DFT results

1. Mo thermal ALD process MoI4/HI/H2 on Mo(110), doses: 10 Pa for 2 s then 100 Pa for 10 s then 100 Pa for 10 s, with 5 s purges: a mean-field microkinetic model on RPBE//rev-vdW-DF2 (worse than guessing on published processes) (remark: this model missed its lab check; unlimited, CVD-like growth from an endless supply of gas) net growth per cycle of molybdenum at a deposition temperature of 200 °C 0.67 atoms/nm², net growth per cycle of molybdenum at a deposition temperature of 300 °C 67 atoms/nm², net growth per cycle of molybdenum at a deposition temperature of 400 °C 1600 atoms/nm²
2. MoBr4/SiH3CH3 thermal ALD of MoSi2 (MoBr4 dosed first) on Si-terminated t-MoSi2(112) (t = tetragonal), doses: 10 Pa for 2 s then 100 Pa for 10 s, with 5 s purges: a mean-field microkinetic model on r2SCAN+rVV10//rev-vdW-DF2 (worse than guessing on published processes) (remark: this model missed its lab check; growth from the precursor alone may be false; some by-products' volatility is assumed; saturation is unsure, as dense layers rebuild the surface; no growth of MoSi2; that may be false, as this functional puts deposition too far uphill; not yet steady) net growth per cycle of molybdenum at a deposition temperature of 200 °C 0.00 atoms/nm², net growth per cycle of silicon at a deposition temperature of 200 °C 0.0070 atoms/nm²